Computed values

compound	symmetry	case	functional	remark	result	experimental value
Hf₄NbW₃C₆ (hafnium niobium tungsten carbide)	P1	-	DFT (r2SCAN)	-	density of states within about 0.4 eV of the Fermi level 0.352 states/eV per atom; energy of mixing from Hf2W2C3 and Hf2Nb2C3 in the C2/m structure -0.477 meV/atom	-
Zr₅CuSb₃ (zirconium copper antimonide)	P6₃/mcm	neutral Sb-on-Cu antisite, 36-atom simulation cell	r²SCAN+D3(BJ)+SOC	-	density of states within about 0.4 eV of the Fermi level 0.499 states/eV per atom	-
Pt₄CuSe₈ (platinum copper selenide)	R-3m	-	GFN1-xTB (tight binding)	-	density of states within about 0.4 eV of the Fermi level 0.371 states/eV per atom	-
YIr₄Ge₆ (yttrium iridium germanide)	I-42m	-	hybrid DFT (HSE06)	-	density of states within about 0.4 eV of the Fermi level 0.220 states/eV per atom	-
Ba₂CaMg₃ intermetallic	P4/mmm	-	hybrid DFT (HSE06)	-	density of states within about 0.4 eV of the Fermi level 0.772 states/eV per atom	-
NpSb₂ (neptunium antimonide)	Cmce	-	SOGGA	-	density of states within about 0.4 eV of the Fermi level 2.259 states/eV per atom; spin polarisation near the Fermi level 84.98 %; largest spin moment on one atom 3.638 μB	ordered moment 1.9 μB (LaSb2 type, for Np)
LaY₃In₂ intermetallic	Pmc2₁	-	DFT-PBEsol	-	density of states within about 0.4 eV of the Fermi level 1.165 states/eV per atom	-
Ti₈Ga₄CN₃	P-3m1	Al on the Ga site (site 1 of 2), 8.33% Al-doped	DFT (r2SCAN)	-	density of states within about 0.4 eV of the Fermi level 0.407 states/eV per atom	-
Ta₂VIr₃Rh₃Co₃	P-1	-	DFT (r2SCAN)	-	density of states within about 0.4 eV of the Fermi level 0.623 states/eV per atom; shear modulus (Hill average) 174.9 GPa; Young's modulus (Hill average) 438.7 GPa; energy of mixing from VIrRhCo and TaIrRhCo in the Pmmm structure 12.38 meV/atom; Poisson's ratio (Hill average) 0.254; longitudinal speed of sound in a polycrystal 5.904 km/s	-
2H-TaS₂	P6₃/mmc	Zr on the Ta site, 1/8 substitution	HISS	doubtful: the cells may differ in a second way, such as a distortion that only some of them made, so their differences needn't come from the stated change	density of states within about 0.4 eV of the Fermi level 0.353 states/eV per atom	-
Ti₈Si₂C₃N₃	P-3m1	Sn on the Si site, 16.7% Sn-doped	DFT (r2SCAN)	-	density of states within about 0.4 eV of the Fermi level 0.323 states/eV per atom	-
TiCu2	Fd-3m	-	optB86b-vdW	-	density of states within about 0.4 eV of the Fermi level 1.109 states/eV per atom; spin polarisation near the Fermi level 33.10 %; largest spin moment on one atom 1.136 μB	-
YScAgZn intermetallic	F-43m	-	OFR2	-	density of states within about 0.4 eV of the Fermi level 0.850 states/eV per atom	-
InAlPSb	P3m1	Bi substituting for Sb, 25% Bi	DFT (r2SCAN)	-	density of states within about 0.4 eV of the Fermi level 0.086 states/eV per atom	-
PtSnTe (platinum tin telluride)	Pca2₁	-	AM05	-	density of states within about 0.4 eV of the Fermi level 0.159 states/eV per atom	-
Mn₆SiGe	P4/mmm	-	DFT (r2SCAN)	doubtful: the cells may be in different spin or electronic states, so their differences needn't come from the stated change	density of states within about 0.4 eV of the Fermi level 0.611 states/eV per atom; spin polarisation near the Fermi level 32.09 %; largest spin moment on one atom 3.236 μB; energy of mixing from Mn3Ge and Mn3Si in the Fm-3m structure 11.75 meV/atom	-
YMnSi	Pnma	neutral Si-on-Mn antisite, 24-atom cell	DFT-PBEsol	-	density of states within about 0.4 eV of the Fermi level 0.807 states/eV per atom; spin polarisation near the Fermi level -3.56 %; net spin moment of the cell 3.184 μB; largest spin moment on one atom 2.849 μB	-
SrAg₃Se₃ (strontium silver selenide)	R-3	Bi on the Ag site, 1/12 substitution	TASK	-	density of states within about 0.4 eV of the Fermi level 0.437 states/eV per atom	-
TaNbMo6	P4/mmm	Hf substituting for Nb, 1 in 4	DFT (r2SCAN)	-	density of states within about 0.4 eV of the Fermi level 0.523 states/eV per atom	-
LaCoBN	P4/nmm	Al on the B site, 1/8 substitution	mBEEF	-	density of states within about 0.4 eV of the Fermi level 0.262 states/eV per atom	-
Ti3MnRh2	P4/mmm	neutral Mn vacancy, 24-atom cell	HSE12s	-	density of states within about 0.4 eV of the Fermi level 0.519 states/eV per atom	-
Hf₆N₅ (hafnium nitride)	C2/m	neutral interstitial H, 33-atom simulation cell	DFT-PBEsol	-	density of states within about 0.4 eV of the Fermi level 0.334 states/eV per atom	-
Hf₄TaSSe₉	P1	neutral Hf-site vacancy (site 2 of 4), 30-atom simulation cell	DFT (LDA)	doubtful: the cell, or its vacuum, may be too small for this result	density of states within about 0.4 eV of the Fermi level 0.154 states/eV per atom	-
Au8Sn	I4/mmm	-	HSE12s	-	density of states within about 0.4 eV of the Fermi level 0.245 states/eV per atom	-
TaSn₃S₄Se₄	Pm	As on the Se site (site 1 of 3), 1/8 substitution	r²SCAN+D3(BJ)	-	density of states within about 0.4 eV of the Fermi level 0.152 states/eV per atom	-
Rh₂CuSi (rhodium copper silicide)	Fm-3m	Zn on the Cu site, 1/8 substitution	r²SCAN-L	-	density of states within about 0.4 eV of the Fermi level 0.381 states/eV per atom	-
PtAu intermetallic	Pmmn	-	DFT (r2SCAN)	-	density of states within about 0.4 eV of the Fermi level 0.914 states/eV per atom; shear modulus (Hill average) 36.06 GPa; Young's modulus (Hill average) 102.2 GPa; Poisson's ratio (Hill average) 0.416; longitudinal speed of sound in a polycrystal 3.555 km/s; transverse speed of sound in a polycrystal 1.346 km/s	-
IrRhNi₂ intermetallic	I-4m2	Pd on the Rh site, 1/9 substitution	DFT-PBEsol	-	density of states within about 0.4 eV of the Fermi level 1.370 states/eV per atom	-
Hf₂ZrN (hafnium zirconium nitride)	Cmmm	C on the N site, 1/9 substitution	DFT-PBEsol	-	density of states within about 0.4 eV of the Fermi level 0.558 states/eV per atom	-
La₂Cu₃GaGe₄ (lanthanum copper gallium germanide)	P-4m2	-	DFT-PBEsol	-	density of states within about 0.4 eV of the Fermi level 0.275 states/eV per atom	-
La₄Ge₃ (lanthanum germanide)	I-43d	-	hybrid DFT (HSE06)	doubtful	density of states within about 0.4 eV of the Fermi level 0.306 states/eV per atom	-
Pt₂B (platinum boride)	P6₃/mmc	Mg on the Pt site, 1/16 substitution	DFT (r2SCAN)	-	density of states within about 0.4 eV of the Fermi level 0.389 states/eV per atom	-